Calculated properties

With PBEsol, we obtain for tetragonal Rb2ZnSnTe4 (I-42m) a mean electron mass of 0.30 electron masses.

With HSE06, we obtain for Mg4Sc6HfZr (I4/mmm) (-1% biaxial strain in the (001) plane) a theoretical band gap of 0.00 eV.

Calculations on cubic Mg3Cu3Bi4 (P-43m) with r²SCAN yield a theoretical band gap of 0.00 eV.

Calculations on monoclinic FeGaO4 (P21/c) with HSE06 (remark: not the ground state) yield a net moment of 0.50 μB per atom.

With r²SCAN, we obtain for triclinic LuSc5Se4O4 (P-1) a density of 5.400 g/cm³, a mean distance to the nearest neighbour of 2.335 Å, a lattice constant a of 5.771 Å, a lattice constant b of 6.753 Å, a lattice constant c of 7.312 Å and a mean distance from the O site to its 5 nearest neighbours of 2.294 Å.

With r²SCAN, we obtain for rhombohedral ordered PbS0.6Se0.2Te0.2 (R3m) a theoretical smallest direct gap of 0.728 eV.

Calculations on triclinic C8H8OS2 (P-1) with DSH yield a theoretical band gap of 4.10 eV.

Calculations on cubic NbCu3 (Fm-3m) with MACE-MPA-0 (machine-learned potential) yield a bulk modulus of 175 GPa.

Calculations on rhombohedral SnSiC3 (R3m) with r2SCAN+rVV10 yield a density of states within about 0.2 eV of the Fermi level of 0.125 states/eV per atom.

With MS-B86bl, we obtain for Cu2CrGeSe4 (I-42m) a net moment of 0.50 μB per atom.

Calculations on tetragonal CoPd7Si2 (I4/mmm) with PBEsol yield a volume of 14.6 Å³ per atom.

Calculations on orthorhombic Hf4CO (Cmmm) with HSE06 (remark: doubtful: it includes the strain energy of another functional's geometry) yield an energy relative to the I41md order of 5.554 meV/atom.

Calculations on orthorhombic PbZn4S3Se2 (Imm2) with HSE06 yield a theoretical smallest direct gap of 2.276 eV.

Calculations on L12 CoNi3 with PBEsol (remark: doubtful: the cell is unstable against strain in DFT) yield a bulk modulus of 237 GPa.

Calculations on trigonal Sn6GeSi5 (P3m1) (biaxially strained by +1.5% in the (11-20) plane, cell otherwise fixed) with GFN1-xTB (tight binding) yield an energy relative to the unstrained cell of 5.634 meV/atom and a mean in-plane stress, positive in tension of 2.150 GPa.

Calculations on monoclinic NiPtBi3 (P21/m) (at a pressure of 2 GPa) with HSE06 yield a density of states within about 0.2 eV of the Fermi level of 0.400 states/eV per atom.

Calculations on hexagonal ordered Hf0.5Zr0.5N (P-6m2) with PBEsol (remark: doubtful) yield a mean Fermi velocity of 4.798 10⁵ m/s.

With PBEsol, we obtain for monoclinic ordered Rb1.5K0.5ZnPb (Pm) (biaxial ε_∥ = -2.25%, (001) plane) (remark: doubtful: the gap is so narrow that the bands may be inverted) a hole mass (harmonic mean over directions) of 1.141 m_e.

Calculations on hexagonal Ta4Co3 (P6/mmm) with PBEsol+DMFT yield a largest lasting moment of a d shell in the paramagnet of 0.182 μB, a largest instantaneous moment of a d shell of 1.486 μB and a mass enhancement of the quasiparticles of 1.196.

Calculations on CaZnCdSeO6 (R3) with HSE06 (remark: doubtful: the cells may differ in a second way, such as a distortion that only some of them made, so their differences needn't come from the stated change) yield a theoretical band gap of 3.49 eV.

Calculations on monoclinic C6Cl2N2S4 (P21/c) (biaxial ε_∥ = +1.2%, (001) plane) with rVV10 (remark: doubtful) yield a hole mass (harmonic mean over directions) of 3.596 m_e.

Calculations on monoclinic SrCF (C2/m) with WC yield an energy of formation of -2.08 eV per atom.

Calculations on L12 PtNi3 (ferromagnetically ordered) with PBEsol yield a lattice constant a of 3.599 Å, a density of 13.22 g/cm³ and a mean distance to the nearest neighbour of 2.545 Å. In experiments on PtNi3 (L1_2, Pm-3m), a = 3.65 Å.

Calculations on MnFe6Ge (P-6m2) (+3.6% uniaxial strain along [11-20], other dimensions held) with r²SCAN yield a theoretical band gap of 0.00 eV.